compound & symmetry & theory & remark & result \\
\hline
WMoSeS3 & P3m1 & HSE06 & - & calculated lowest direct bandgap 1.06 eV; calculated band gap in the presence of spin-orbit coupling 0.77 eV; calculated lowest direct energy gap with spin–orbit effects 0.77 eV \\
CsZrBS₄ & P2₁/m, no. 11 & HSE06 & - & calculated lowest direct bandgap 2.15 eV; calculated band gap in the presence of spin-orbit coupling 2.04 eV \\
sodium magnesium gold telluride NaMgAuTe₂ & P2/c, no. 13 & HSE06 & - & calculated lowest direct bandgap 2.01 eV; calculated band gap in the presence of spin-orbit coupling 1.70 eV; calculated lowest direct energy gap with spin–orbit effects 1.88 eV \\
barium thulium copper oxide Ba₂TmCu₃O₆ & P4/mmm, no. 123 & r²SCAN+U & 4f levels left out & calculated lowest direct bandgap 1.56 eV \\